Calculated properties

## Sc2SbSe (R-3m, No. 166)
r2SCAN results
remark: doubtful: it includes the strain energy of another functional's geometry
E_f: -1.45 eV atom⁻¹